| compound | symmetry | system | functional | result | experiment |
|---|---|---|---|---|---|
| Mn(AsF6)2 | P21, no. 4 | - | r2SCAN+U+rVV10 | density 3.88 g/cm³; energy above competing phases -53 meV/atom | - |
| Ca2PtSi | Cmcm | - | r²SCAN | density 5.75 g/cm³; energy above competing phases 66 meV/atom; cohesive energy 4.47 eV/atom; states at Fermi level 0.23 per eV per atom | - |
| L12-ordered CrPt3 | - | - | r²SCAN | density 17.85 g/cm³; cohesive energy 5.47 eV/atom; states at Fermi level 1.25 per eV per atom | - |
| RbIn31 | I4/mmm, no. 139 | - | r²SCAN | density 6.96 g/cm³; energy above competing phases 46 meV/atom; states at Fermi level 0.41 per eV per atom | - |
| LiNbO3-type ZnTiO3 | R3c | - | r²SCAN | density 5.22 g/cm³; energy above competing phases 35 meV/atom; cohesive energy 5.56 eV/atom | ZnTiO3 (R-3): density = 5.12 g/cm³ (298 K) |
| Rb4NaCuO3 | Immm, no. 71 | - | r2SCAN+rVV10 | density 3.86 g/cm³; energy above competing phases 70 meV/atom; cohesive energy 3.04 eV/atom | - |
| NaHf5Ti2Si7Te7 | C2/m, no. 12 | - | r²SCAN | density 6.58 g/cm³; energy above competing phases 41 meV/atom; cohesive energy 4.90 eV/atom; states at Fermi level 0.30 per eV per atom | - |
| Cd4SiTe6 | Cc | - | r2SCAN+rVV10 | density 5.81 g/cm³; energy above competing phases 9 meV/atom; cohesive energy 2.68 eV/atom | - |
| TlLaO2 | R-3m, no. 166 | - | r²SCAN | density 8.08 g/cm³; energy above competing phases 112 meV/atom; cohesive energy 5.36 eV/atom | - |
| Sr3SiO5 | P4/ncc | - | GGA-PBEsol | density 4.78 g/cm³; energy above competing phases 6 meV/atom | - |
| Cu2TiO3 | P4/mmm | - | HSE | density 1.93 g/cm³; energy above competing phases 77 meV/atom | - |
| Ca2Ge7O16 | P-4b2, no. 117 | - | r²SCAN | density 4.66 g/cm³; energy above competing phases 2 meV/atom; cohesive energy 5.19 eV/atom | - |
| ZnBeSc(PO4)F4 | I-4m2, no. 119 | - | r²SCAN | density 3.93 g/cm³; energy above competing phases 56 meV/atom; cohesive energy 5.37 eV/atom | - |
| Zr7C4O2N2 | P-3m1, no. 164 | - | r²SCAN | density 6.27 g/cm³; energy above competing phases 89 meV/atom; cohesive energy 7.46 eV/atom; states at Fermi level 0.21 per eV per atom | - |
| ReAl2Si | P42nm, no. 102 | - | r2SCAN+rVV10 | density 6.75 g/cm³; cohesive energy 5.30 eV/atom | - |
| MgIn5Nb6O24 | P-1, no. 2 | - | r²SCAN | density 5.90 g/cm³; energy above competing phases 36 meV/atom; cohesive energy 5.86 eV/atom | - |
| ThCo3 | R-3m, no. 166 | - | r²SCAN | density 11.17 g/cm³; energy above competing phases 52 meV/atom; cohesive energy 5.08 eV/atom; states at Fermi level 0.70 per eV per atom | - |
| Cu8P2S5 | Pmn21, no. 31 | - | r²SCAN | density 5.27 g/cm³; energy above competing phases 71 meV/atom; cohesive energy 3.71 eV/atom | - |
| K2TlIn3O6 | C2/m, no. 12 | - | r²SCAN | density 6.73 g/cm³; energy above competing phases 28 meV/atom; cohesive energy 3.99 eV/atom | - |
| Rb2Mo3Tc3Sb3Se3 | Pm, no. 6 | spin-restricted | r2SCAN+rVV10 | density 6.34 g/cm³; cohesive energy 4.50 eV/atom | - |
| AgCdZnTe3 | P-3m1 | - | r2SCAN+rVV10 | density 6.18 g/cm³; energy above competing phases 110 meV/atom; cohesive energy 2.54 eV/atom; states at Fermi level 0.46 per eV per atom | - |
| GeSi4As | R-3m, no. 166 | - | r2SCAN+rVV10 | density 3.49 g/cm³; energy above competing phases 61 meV/atom; cohesive energy 4.38 eV/atom; states at Fermi level 0.13 per eV per atom | - |
| YbNi2As2 | P4/nmm | - | r²SCAN | density 9.23 g/cm³; energy above competing phases -16 meV/atom; cohesive energy 4.20 eV/atom; states at Fermi level 0.74 per eV per atom | - |
| VCo3Cu | R-3m | - | r²SCAN | density 8.77 g/cm³; energy above competing phases 57 meV/atom; cohesive energy 4.55 eV/atom; states at Fermi level 0.56 per eV per atom | - |